| Formula | Space group | System | Method | Remark | Result |
|---|---|---|---|---|---|
| nine-layer rhombohedral barium ruthenate | - | -0.8% uniaxial strain along [0001] | r2SCAN meta-GGA | - | mean lateral strain ε_lat 0.211 % |
| Mg3Zr | P4/mmm | - | HSE06 hybrid DFT | - | calculated bandgap energy 0.00 eV |
| ScAuO2 | P63/mmc | +0.5% biaxial strain in the (0001) plane | GGA-PBEsol | - | lowest optical phonon frequency at Γ (imaginary shown as negative) 45.17 1/cm; mean phonon thermal conductivity κ_ph at a temperature of 300 K 12.05 W/(m·K); basal-plane (⊥ c) lattice thermal conductivity at T = 300 K 10.23 W/(m·K); c-axis lattice thermal conductivity at 300 K 15.71 W/(m·K); average lattice thermal conductivity of the isotopically pure crystal at 300 K 12.06 W/(m·K) |
| B2GeO6Pb | R-3 | on the lattice of CaB2GeO6 | B3LYP | - | calculated bandgap energy 5.64 eV |
| palladium(II,IV) fluoride (PdF3) | R-3c | +1.8% shear strain between [1-100] and [11-20] | r2SCAN meta-GGA | - | near-Fermi-level density of states (DOS, window half-width ≈ 0.2 eV) 0.562 states/eV per atom; strain energy per atom 0.210 meV/atom; tangential stress 0.285 GPa |
| bismuth trioxide (Bi2O3) | R-3c | - | r2SCAN meta-GGA | without LO-TO splitting | top zone-centre optical mode 534 1/cm |
| Cl6LaRb3 | R-3 | - | HSE06 hybrid DFT | - | cell parameter a 8.239 Å; c-axis length 19.92 Å; theoretical density 2.586 g cm⁻³; avg. NN distance r_NN 2.945 Å |
| Fe3GaPb2 | P6/mmm | - | HSE06 hybrid DFT | - | formation enthalpy 0.21 eV per atom |
| Ca2SrTe3 | P-3m1 | - | MACE-MPA-0+D3(BJ) (machine-learned potential) | - | isotropic shear modulus μ (Hill approximation) 25.90 GPa; E_VRH 63.45 GPa; single-crystal elastic constant C11 70.59 GPa; single-crystal elastic constant C12 18.46 GPa; single-crystal elastic constant C13 26.03 GPa; single-crystal elastic constant C33 63.93 GPa |
| Ag2AlAsS4 | P1 | +2.4% biaxial strain in the (001) plane | HISS | doubtful: the cells may differ in a second way, such as a distortion that only some of them made, so their differences needn't come from the stated change | calculated bandgap energy 3.07 eV |
| As3BiIn4 | Amm2 | - | PET-MAD-S 1.6 (machine-learned potential) | - | lowest optical phonon frequency at Γ (imaginary shown as negative) 29.46 1/cm |
| ZrZnIn2 | P4/mmm | at 1.5 GPa | r2SCAN meta-GGA | - | atomic volume 19.7 Å3/atom |